Computed values

tetragonal Mo5Si3 [I4/mcm]
functional: r2SCAN+rVV10//rev-vdW-DF2
remark: not checked against measurements
Gf at 200 °C (harmonic phonon calculation): -0.413 eV/atom
Gf at 300 °C (harmonic phonon calculation): -0.414 eV/atom
Gf at 400 °C (harmonic phonon calculation): -0.414 eV/atom

Zr2Zn [I4/mmm]
functional: r2SCAN+rVV10//rev-vdW-DF2
remark: not checked against measurements; has imaginary modes
Gf at 200 °C (harmonic phonon calculation): -0.206 eV/atom
Gf at 300 °C (harmonic phonon calculation): -0.206 eV/atom
Gf at 400 °C (harmonic phonon calculation): -0.205 eV/atom

WOCl3 [P42/mnm]
functional: rev-vdW-DF2
remark: not checked against measurements; has imaginary modes
harmonic-approximation Gibbs energy of formation, T = 200 °C, references solid W, p(O₂) = 1 bar and p(Cl₂) = 1 bar: -1.079 eV/atom
harmonic-approximation Gibbs energy of formation, T = 300 °C, references solid W, p(O₂) = 1 bar and p(Cl₂) = 1 bar: -1.015 eV/atom
harmonic-approximation Gibbs energy of formation, T = 400 °C, references solid W, p(O₂) = 1 bar and p(Cl₂) = 1 bar: -0.951 eV/atom

tungsten trichloride [#148]
functional: r2SCAN+rVV10//rev-vdW-DF2
remark: not checked against measurements; has imaginary modes; open d shells are described poorly without a U
formation free energy at 200 °C including harmonic vibrational contributions, with solid W and Cl₂ gas at 1 bar as reference states: -0.744 eV/atom
formation free energy at 300 °C including harmonic vibrational contributions, with solid W and Cl₂ gas at 1 bar as reference states: -0.686 eV/atom
formation free energy at 400 °C including harmonic vibrational contributions, with solid W and Cl₂ gas at 1 bar as reference states: -0.629 eV/atom

β-niobium subnitride
functional: r2SCAN+rVV10//rev-vdW-DF2
remark: not checked against measurements
formation free energy at 200 °C including harmonic vibrational contributions, with solid Nb and N₂ gas at 1 bar as reference states: -0.928 eV/atom
formation free energy at 300 °C including harmonic vibrational contributions, with solid Nb and N₂ gas at 1 bar as reference states: -0.891 eV/atom
formation free energy at 400 °C including harmonic vibrational contributions, with solid Nb and N₂ gas at 1 bar as reference states: -0.856 eV/atom

aluminium bromide [#14]
functional: optB88-vdW//rev-vdW-DF2
remark: not checked against measurements
formation free energy at 200 °C including harmonic vibrational contributions, with solid Al and Br₂ gas at 1 bar as reference states: -1.142 eV/atom
formation free energy at 300 °C including harmonic vibrational contributions, with solid Al and Br₂ gas at 1 bar as reference states: -1.088 eV/atom
formation free energy at 400 °C including harmonic vibrational contributions, with solid Al and Br₂ gas at 1 bar as reference states: -1.035 eV/atom

V1 Zn3 [#221]
functional: optB88-vdW//rev-vdW-DF2
remark: not checked against measurements
Gf at 200 °C (harmonic phonon calculation): -0.006 eV/atom
Gf at 300 °C (harmonic phonon calculation): 0.003 eV/atom
Gf at 400 °C (harmonic phonon calculation): 0.012 eV/atom

fluorite-type scandium(II) hydride [#225]
functional: RPBE//rev-vdW-DF2
remark: not checked against measurements
formation free energy at 200 °C including harmonic vibrational contributions, with solid Sc and H₂ gas at 1 bar as reference states: -0.336 eV/atom
formation free energy at 300 °C including harmonic vibrational contributions, with solid Sc and H₂ gas at 1 bar as reference states: -0.287 eV/atom
formation free energy at 400 °C including harmonic vibrational contributions, with solid Sc and H₂ gas at 1 bar as reference states: -0.237 eV/atom